{"formula": "titanium aluminum nitride Ti2AlN", "sg": "P63/mmc", "case": "O in an interstitial position, energetically preferred site, O with 3 Al and 2 Ti neighbors", "xc": "DFT (r2SCAN)", "remark": "rough, from a coarse k-mesh", "trace of the relaxation volume tensor [Å³]": 2.3}
{"formula": "(001)Si/HfO2 structure", "case": "O atom (bonded to 3 Hf at 2.01 to 2.25 Å; 0.4 Å from the defect's centre; 5.1 Å into the amorphous HfO2 from the interface) at an O vacancy (charge +2; 5.3 Å into the amorphous HfO2 from the interface) in a stack", "xc": "r2SCAN ΔSCF on HSE06 geometries", "remark": "atoms' shifts narrowly missed their lab check; one small model of the interface; includes a wider rearrangement of the stack; atoms move off their sites; the defect has rebonded away from its first site; not converged with the cell's size", "O 1s XPS peak shift toward higher binding energy from the average position inside the amorphous HfO2 before the defect is introduced [eV]": 0.48}
{"formula": "oxygen vacancy near the GeO2/Ge(110) interface", "case": "5.2 Å into the amorphous GeO2 from interface 1, site bonded to 2 Ge, EF at the VBM of Ge, vs. O2 molecules", "xc": "HISS", "remark": "one site in one model; not checked against measurements", "defect formation energy in charge state +2 [eV]": 5.36, "defect formation energy in charge state +1 [eV]": 5.19, "defect formation energy in charge state 0 [eV]": 3.70}
{"formula": "monolayer Al2SeTe2 in the α-In2Se3 structure with atomic sequence Te–Al–Se–Al–Te from bottom to top", "case": "in a form with both metals fourfold, on the polar form's lattice", "xc": "r2SCAN+rVV10", "remark": "not checked against measurements", "total energy minus that of the polar structure [meV per 5-atom cell]": 114.87}
{"formula": "gaseous S(NEt2)2", "case": "name: bis(diethylamido)sulfur", "xc": "G0W0@ωB97X-D3(BJ)//ωB97X-D3(BJ)", "EB of occupied level 13 (numbered from the HOMO, degenerate levels grouped) [eV]": 15.2, "EB of occupied level 14 (numbered from the HOMO, degenerate levels grouped) [eV]": 15.9, "EB of occupied level 15 (numbered from the HOMO, degenerate levels grouped) [eV]": 16.4, "EB of occupied level 16 (numbered from the HOMO, degenerate levels grouped) [eV]": 18.0, "EB of occupied level 17 (numbered from the HOMO, degenerate levels grouped) [eV]": 19.6}
{"formula": "bimolecular oxidative-addition reaction between Ru(CH2CHCHCH2)(CO)2(g) and H2O(g) producing RuH(CH2CHCHCH2)(OH)(CO)2(g)", "xc": "ωB97X-D3(BJ)", "remark": "a species has a lower, rearranged form", "q(Ru) (Hirshfeld, product) [e]": 0.33}
{"formula": "short-circuited Mo(110)/Hf0.5Zr0.5O2(001)/Mo(110) capacitor with a polar Pca2_1 film", "case": "8-cation-plane ordered-alloy film, bcc Mo electrodes strained to the film's in-plane lattice, abrupt monodomain model, P referenced to cubic fluorite, top electrode's interfacial plane replaced by Ru, polarization directed away from the top interface", "xc": "RPBE on r2SCAN+rVV10 geometries", "remark": "not checked against measurements", "top-interface electron Schottky barrier shift with respect to the unmodified interface [eV]": 0.28}
{"formula": "clean Ni(111) single-crystal surface", "case": "ordered monolayer of the carboxylic acid C13H10O2 (R-COOH → RCOO* + ½ H2, R = biphenyl-4-yl), 3.21 molecules/nm², 1 per cell", "xc": "r2SCAN+rVV10 on rev-vdW-DF2 geometries", "remark": "not checked against measurements; uncertain by about 0.2 μB", "change in spin moment of the ferromagnetic slab upon adsorption [μB per molecule]": 0.2}
{"formula": "(100) surface of silicon, initially bare with p(2×2) buckled dimers, after addition of 13.5 fluorine atoms per square nanometer", "case": "one impact of a neutral 35 eV Ar atom, projectile launched perpendicular to the surface, aimed to miss fluorine at height 1.0 Å by 0.72 Å and silicon at depth 0.2 Å by 1.81 Å, 0 K substrate, negative depths lie above the highest host atom", "xc": "r2SCAN molecular dynamics", "remark": "one trajectory, not a mean", "potential energy change ΔV at 299.3 fs along the trajectory [eV]": 18.87, "potential energy change ΔV at 466.9 fs along the trajectory [eV]": 14.33}
{"formula": "C on S's site beside C on S's site in the same plane in free-standing monolayer 2H-WS2", "xc": "hybrid DFT (HSE06)", "remark": "such values missed their lab check", "(-/2-) level relative to the valence band maximum [eV]": 2.52, "(-/2-) level's depth below the conduction band minimum [eV]": -0.16, "defect level ε(-1/-2) with respect to the vacuum level [eV]": -3.59}
{"formula": "bare θ-TaN(0001), Ta termination", "case": "ordered monolayer of the phosphonic acid C18H39O3P (R-PO(OH)2 → RPO3H* + ½ H2, R = octadecyl), 4.48 molecules/nm², 1 per cell", "xc": "rev-vdW-DF2", "remark": "this kind of calculation missed its lab check; such changes were mostly too negative", "change in work function after coating (Δφ) [eV]": -3.43}
{"formula": "Al2SiO5 glass", "case": "one Kr atom, at one cell's bottleneck, in a ring of 5 Al, 1 Si and 6 O atoms, centred 1.09 Å from the nearest atom of the undisturbed glass, closest contact Kr to Al 2.42 Å", "xc": "PBE0-D3(BJ) on r2SCAN+rVV10 geometries", "remark": "not checked against measurements; a learned potential made the glass; bonds of the glass change; counted from a lower form of the glass", "activation energy for diffusion, from the most stable site to the top of the easiest path through the glass [eV]": 4.04}
{"formula": "inward diffusion of N at the Mo(111) surface", "case": "the most weakly bound atom of an adsorbed layer of 9.7 N atoms/nm² (5 per cell), with the others left on the surface, from its most stable site on the surface to that up to 2.15 Å deep", "xc": "rev-vdW-DF2 + harmonic transition-state theory", "remark": "not checked against measurements; the layer reconstructs the surface, and other reconstructions may be lower; a whole plane shifted sideways, so it may depend on the slab's size; rough, as the saddle is mainly a motion of other atoms; the saddle leads to a state with another adatom moved", "decadic logarithm of the 200 °C rate coefficient in s⁻¹": -8.7, "decadic logarithm of the 300 °C rate coefficient in s⁻¹": -5.0, "decadic logarithm of the 400 °C rate coefficient in s⁻¹": -2.3}
{"formula": "SiH2Br2* → SiH2Br* + Br* on the Si/Ti-terminated C54-TiSi2(131) surface (lattice parameters a < b < c)", "xc": "harmonic transition-state theory on optB88-vdW//rev-vdW-DF2", "remark": "the same calculation in rev-vdW-DF2 missed its lab check on barriers; it probably has a faster way to split", "log10 of the backward rate constant in site⁻¹ s⁻¹ at 300 °C and unit coverages": 1.8, "log10 of the reaction probability per gas-surface collision at 300 °C": 0.0}
{"formula": "initially bare Cu2O(111), after adsorbing 7.3 HCl per nm²", "case": "1.24 nm² cell", "xc": "r2SCAN+rVV10", "remark": "a rebuilt layer, which a real surface needn't reach", "modification-induced vacuum level shift, measured against the potential deep inside the slab [eV]": 0.23}
{"formula": "ordered In0.75Al0.25As", "sg": "P-43m", "case": "Re-on-In substitution, alloy with an ordered atomic arrangement", "xc": "r2SCAN+rVV10 with HSE06 band edges", "lowest stable net charge [e]": 0.00}
{"formula": "amorphous gallium-zinc oxide (1:1 Ga:Zn)", "case": "O atom (bonded to 2 Ga and 1 Zn; 2.42 Å from the defect) at interstitial H (charge +1; as a hydroxyl; nearest metals Ga at 2.4 Å, Zn at 2.7 Å, Ga at 2.8 Å, Zn at 2.8 Å and Ga at 3.4 Å)", "xc": "DFT (r2SCAN)", "remark": "not checked against measurements; a learned potential made the glass; without the cell's charged background, about 0.2 eV higher per unit of positive charge; with the core hole its sign may differ", "initial-state oxygen 1s core-electron binding energy minus its mean value in the film without defects [eV]": 0.47, "initial-state oxygen 1s core-electron binding energy minus that of the same atom without the defect [eV]": 0.49}
{"formula": "2H-MoSe2 (P63/mmc) with Br on 1% of the Se sites (3.2×10²⁰ cm⁻³)", "case": "bulk layered crystal, periodic array of neutral dopants, at the undoped r2SCAN+rVV10 lattice, no spin-orbit coupling", "xc": "LAK on r2SCAN+rVV10 geometries", "remark": "not checked against measurements; its carriers are neither clearly free nor bound", "energy of the electron valley a fraction 0.25 from K toward H, referenced to the CBM, undoped host [eV]": 0.172, "energy separation of the K valence valley below the VBM in the pristine host [eV]": 0.315, "doping-induced change in the energy separation between the valence band maximum and the valence valley at K [eV]": -0.007}
{"formula": "gaseous SiCl3(hmds)⁺", "case": "doublet, cation of: (bis(trimethylsilyl)amino)trichlorosilane", "xc": "ωB97X-D3(BJ)", "net atomic charge on the central Si from Hirshfeld population analysis [e]": 0.42, "Hirshfeld charge per Cl atom [e]": -0.01, "Hirshfeld partial charge on the hexamethyldisilazido ligand [e]": 0.61, "Hirshfeld-partitioned spin population of the central Si atom": 0.04, "lowest integrated spin density on a single Cl atom (Hirshfeld partitioning)": 0.00, "highest Hirshfeld-partitioned spin population at a single Cl center": 0.03}
{"formula": "(111) surface of CdF2", "case": "reaction CdI* + F* → Cd vacancy + CdFI(g) at a top Cd atom (originally bonded to 7 F), 1.50 nm² supercell", "xc": "r2SCAN+rVV10", "remark": "not checked against measurements", "desorption energy of the etching product [eV]": 4.72}
{"formula": "hydroxylated (0001) surface of α-Al2O3 with a bridging OH density of 15.3 nm⁻²", "case": "C atom (in a molecule with no bond to the surface; bonded to 2 C and Si) of intact adsorbed SiPh(OMe)3, coverage = 0.73/nm2", "xc": "PBEsol ΔSCF on r2SCAN+rVV10 geometries", "remark": "not checked against measurements", "core-level C 1s binding-energy shift (relative to C bonded to 2 C and Si in gaseous SiPh(OMe)3) [eV]": -0.35}
{"formula": "wurtzite ZnO", "sg": "P63mc", "case": "N on O's site next to interstitial Li, in its lowest form at each charge", "xc": "hybrid DFT (HSE06)", "remark": "not checked against measurements", "relaxation volume (charge state +1, electron reservoir at the VBM) [Å³]": 7.6, "defect relaxation volume in charge state +1 at EF = E_CBM [Å³]": 10.1, "biaxial strain coefficient of the formation energy ((001) plane, tensile strain positive) in charge state +1, Fermi energy at the valence-band maximum [meV/%]": -120, "dE_f/dε for uniaxial stress ∥ [100] (ε > 0 in tension, q = +1, EF = E_VBM, min. over orientations) [meV/%]": -35, "max. dE_f/dε over orientations (uniaxial stress ∥ [100], tensile ε > 0, q = +1, EF = E_VBM) [meV/%]": -33}
{"formula": "bilayer of BiTeI (I-Bi-Te from the bottom) on BiTeI (Te-Bi-I from the bottom) in AbC CaB stacking", "case": "anion positions in capital letters, lowest atomic plane first", "xc": "rev-vdW-DF2", "remark": "not checked against measurements; sensitive to the choice of valence shells", "stacking energy relative to AbC AbC [meV per unit cell]": 80.22, "interlayer separation measured between the facing planes of atoms [Å]": 3.985}
{"formula": "zinc-blende GaAs", "case": "pair made of H in an interstitial position and a N-on-As substitution, charge 0, spin 1/2, about C3v symmetry, nucleus: As with 4 Ga at 2.45 Å, 6.08 Å from the atom with the most spin, mean of 3 alike", "xc": "PBEsol on HSE06 geometries", "⁷⁵As NQCC [MHz]": -2.87, "site spin magnetisation (Voronoi-cell integration) [electrons]": 0.020}
{"formula": "bare Al(111)", "case": "C atom (bonded to 3 H and N; one of 2 alike) of intact adsorbed SiH3(NMe2), coverage 0.91 per nm²", "xc": "PBEsol ΔSCF on r2SCAN+rVV10 geometries", "remark": "its lab check passed, but had no case like this; the hole is probably overscreened in this small cell", "C 1s core-level binding energy (CLBE, Fermi-level reference, aligned to one measured peak) [eV]": 286.40}
{"formula": "molybdenum silicide Mo3Si", "sg": "Pm-3n", "case": "Ti diffusing by the vacancy mechanism, substitutional on the Mo site, paired with V_Mo", "xc": "RPBE on r2SCAN geometries", "remark": "not checked against measurements", "solute–vacancy binding enthalpy at 0 K (positive when the pair is bound) [eV]": -0.03}
{"formula": "W", "sg": "Im-3m", "case": "kink in a step parallel to the [1-11] direction on the (110) facet, from high-index vicinal planes (17 14 -5) and (15 10 -3), not reconstructed, terraces 9.2 and 8.8 Å across, interkink distances 11.8 and 10.0 Å, average over the step's two kink geometries", "xc": "LDA on rescaled PBEsol geometries", "remark": "the same calculation in r2SCAN+rVV10 missed its lab check", "E_kink [meV]": 462, "average thermal kink spacing estimated at 25 °C for non-interacting kinks [nm]": 8.7e+06, "average thermal kink spacing estimated at 200 °C for non-interacting kinks [nm]": 11000, "average thermal kink spacing estimated at 400 °C for non-interacting kinks [nm]": 390}
{"formula": "the reaction Ru(C2H5)Cp(CO)2* → RuCp(CO)2* + C2H5* on Ru(10-15) precovered with 11.8 H per nm²", "case": "1.69 nm² cell", "xc": "RPBE//rev-vdW-DF2", "remark": "it binds differently on the clean surface", "change in apparent activation energy relative to the clean surface, both measured from the gas phase [eV]": 0.99}
{"formula": "diffusion of the interstitial C along the coincidence interface of tetragonal MoSi2(110) with bcc Ta(110)", "case": "3:7 interface supercell, azimuthal rotation 24.7°, misfit strain of 1.4% and -3.1% taken up by Ta", "xc": "DFT (r2SCAN)", "remark": "this method missed its lab check; an idealized interface; the defect probably lies lower away from the interface", "segregation energy relative to the same defect in bulk MoSi2 (negative = favourable) [eV]": -4.91}
{"formula": "protonolysis reaction RuCl4 + (CH3)3CNH2 → Ru((CH3)3CNH)Cl3 + HCl in the gas phase", "xc": "PBE0-D3(BJ)//ωB97X-D3(BJ)", "remark": "the same calculation in ωB97M-V missed its lab check on activation energies; a ground state's spin is unsure", "enthalpy barrier at 298 K with respect to the free reactants on the singlet potential energy surface [kJ/mol]": 19.9}
{"formula": "acetic acid adsorbed on TiN(111), with a full layer of F in the places of the next N", "case": "molecular adsorption, coverage 1.08 nm⁻²", "xc": "r2SCAN+rVV10", "remark": "an idealized termination", "Bader net charge on the adsorbed molecule or its fragments [e]": 0.01, "ΔΦ_ads [eV]": -0.08}
{"formula": "CuCl(110)", "case": "reaction Cu* + Cl* + 2 SMe2(g) → Cu vacancy + CuCl(SMe2)2(g) at a top Cu atom (originally bonded to 3 Cl), 1.60 nm² cell", "xc": "rev-vdW-DF2//r2SCAN+rVV10", "remark": "not checked against measurements; the whole slab distorted, so it may not be the real surface", "ΔE_rxn per atom removed (overall reaction) [eV]": 0.16}